Computed values

With DFT (r2SCAN), we obtain for orthorhombic Sr$_{2}$Zn$_{3}$Sn$_{5}$ (Ibam) an electrons per atom (filled shells, Zn 3d) of 10, a band centre from the Fermi level (filled shells, Zn 3d) of -7.84 eV, an electrons per atom (filled shells, Sn 5s) of 1.7, a band centre from the Fermi level (filled shells, Sn 5s) of -7.46 eV, an electrons per atom (filled shells, Sn 5p) of 3.3 and a band centre from the Fermi level (filled shells, Sn 5p) of -3.02 eV.
With DFT (r2SCAN), we obtain for the 99Ru Mössbauer spectrum of La4RuPt2 (Pbam) an isomer shift against Ru metal (Ru) of 0.39 mm/s, a quadrupole coupling (Ru) of -0.40 mm/s, a field gradient Vzz (Ru) of -5.11 ×10²¹ V/m² and a field gradient's asymmetry (Ru) of 0.71.
Calculations on rhombohedral Cd$_{3}$InCr$_{8}$S$_{16}$ (R3m) with DFT (r2SCAN) yield an electrons per atom (filled shells, Cd 4d) of 10, a band centre from the Fermi level (filled shells, Cd 4d) of -9.69 eV, an electrons per atom (filled shells, In 5s) of 1.0, a band centre from the Fermi level (filled shells, In 5s) of -7.92 eV, an electrons per atom (filled shells, In 5p) of 1.5 and an electrons per atom (filled shells, Cr 3d) of 4.7.
Calculations on AgTaO3 (R-3c) with DFT (r2SCAN) yield a mean Bader basin volume (Ag) of 16.4 Å³, a mean Bader basin volume (Ta) of 8.8 Å³ and a mean Bader basin volume (O) of 11.8 Å³.
Calculations on monoclinic MnPd$_{4}$Au (C2/m) with DFT (r2SCAN) yield a nearest neighbours (Pd–Pd) of 2.77 Å, a nearest neighbours (Mn–Pd) of 2.78 Å and a nearest neighbours (Pd–Au) of 2.78 Å.
With r2SCAN+U, we obtain for monoclinic CeB$_{4}$O$_{6}$(OH)$_{2}$Cl (Cc) an electrons per atom (filled shells, B 2p) of 1.1, a band centre from the valence band top (filled shells, B 2p) of -7.38 eV, an electrons per atom (filled shells, O 2p) of 4.9, a band centre from the valence band top (filled shells, O 2p) of -5.36 eV, an electrons per atom (filled shells, Cl 3p) of 5.5 and a band centre from the valence band top (filled shells, Cl 3p) of -2.92 eV.
Calculations on trigonal AcVAsO$_{6}$ (P312) with r2SCAN+U yield an energy above hull of 66 meV/atom, a density of 6.36 g/cm³ and a formation energy with spin-orbit coupling of -2.584 eV/atom.
With r2SCAN+rVV10, we obtain for rhombohedral Cs$_{2}$TlInI$_{6}$ (R-3) a mean Bader basin volume (Cs) of 43.9 Å³, a mean Bader basin volume (Tl) of 30.9 Å³, a mean Bader basin volume (In) of 17.6 Å³ and a mean Bader basin volume (I) of 53.3 Å³.
With DFT (r2SCAN), we obtain for HfZr2 (P-62m) an elastic constant (C11) of 166 GPa, an elastic constant (C12) of 67.5 GPa, an elastic constant (C13) of 64.1 GPa, an elastic constant (C33) of 181 GPa and an elastic constant (C44) of 42.4 GPa.
Calculations on rhombohedral AuSbS$_{2}$ (R-3m) with hybrid DFT (HSE06) yield a calculated band gap of 0.98 eV.
Calculations on cubic Mn$_{2}$Rh$_{2}$O$_{7}$ (Fd-3m) with r2SCAN+U yield a site moments (Mn) of 3.96 μB and a site moments (Rh) of -0.63 μB.
Calculations on triclinic Mn$_{5}$W(PO$_{4}$)$_{6}$ (P1) with r2SCAN+U yield a bulk modulus of 98 GPa.
Calculations on ZnPSeS2 (C2/m) with r2SCAN+rVV10 shifted to the HSE06 gap yield an onset of direct absorption at 1 per μm of 3.35 eV, a calculated onset above band gap of 0.56 eV, an onset of direct absorption at 10 per μm of 3.87 eV, a direct absorption at 589 nm of 0.00 per μm and an efficiency of an ideal solar cell 0.5 μm thick by direct absorption of 1.9 %.
With DFT (r2SCAN), we obtain for tetragonal Sc$_{2}$MgTiC (P4/mmm) a permittivity at 633 nm (ε1) of 6.3 and a permittivity at 633 nm (ε2) of 17.
Calculations on triclinic C$_{11}$H$_{19}$NO$_{6}$ (P-1) with r2SCAN+rVV10 shifted to the HSE06 gap yield a refractive index at 589 nm (at 8° from a) of 1.56, a refractive index at 589 nm (at 37° from b) of 1.62 and a refractive index at 589 nm (at 35° from c) of 1.63.
With r2SCAN+U, we obtain for monoclinic Pb$_{2}$CeMnO$_{6}$ (C2/m) a field gradient Vzz (Pb) of 4.88 ×10²¹ V/m², a field gradient's asymmetry (Pb) of 0.80, a field gradient Vzz (Mn) of -1.05 ×10²¹ V/m², a field gradient's asymmetry (Mn) of 0.09, a quadrupole coupling size (Mn) of 8.40 MHz and a highest NQR line (Mn) of 2.52 MHz.
With DFT (r2SCAN), we obtain for triclinic CuMg$_{2}$IrO$_{6}$ (P1) a volume of 10.3 Å³ per atom.
Calculations on SrYSe2 (R-3m) with r2SCAN+rVV10 yield a unscreened plasma energy of free electrons of 4.31 eV, a least unscreened plasma energy over polarisations of 3.67 eV, a lowest plasmon of 1.97 eV, a width of clear window above plasmon of 1.57 eV, a plasmonic quality −ε1/ε2 at 633 nm of 0.06 and a sunlight absorbed by an opaque piece of 54 %.
With r2SCAN+rVV10, we obtain for tetragonal BaZnBiF (P4/nmm) an interband onset of 1.84 eV, a sunlight absorbed by an opaque piece of 64 %, a daylight through a 10 nm film of 32 %, a width of hyperbolic range of 0.08 eV and a mean interband ε2 from 800 to 2500 nm of 0.15.
Calculations on monoclinic Ba$_{2}$Ag$_{2}$Sn (C2/c) with DFT (r2SCAN) yield a field gradient Vzz (Sn) of 7.65 ×10²¹ V/m² and a field gradient's asymmetry (Sn) of 0.03.
With hybrid DFT (HSE06), we obtain for Rb2Sr(CO3)2 (R-3m) a calculated least direct gap of 5.95 eV and a calculated band gap with spin-orbit coupling of 5.95 eV.
With DFT (r2SCAN), we obtain for tetragonal Y$_{2}$Sc$_{2}$Si$_{2}$N (I4/mmm) a nearest neighbours (Sc–N) of 2.14 Å, a nearest neighbours (Y–N) of 2.53 Å and a nearest neighbours (Sc–Si) of 2.93 Å.
Calculations on Zr2ZnAl (Cmmm) with DFT (r2SCAN) yield a field gradient Vzz (Zr) of 3.08 ×10²¹ V/m², a field gradient's asymmetry (Zr) of 0.17, a quadrupole coupling size (Zr) of 13.1 MHz, a highest NQR line (Zr) of 3.91 MHz, a field gradient Vzz (Zn) of -3.28 ×10²¹ V/m² and a field gradient's asymmetry (Zn) of 0.09.
Calculations on rhombohedral Rh$_{2}$IrPd (R-3m) with DFT (r2SCAN) yield an elastic constant (C11) of 495 GPa, an elastic constant (C12) of 187 GPa, an elastic constant (C13) of 151 GPa, an elastic constant (C33) of 486 GPa, an elastic constant (C44) of 110 GPa and an elastic constant (C14) of 31.3 GPa.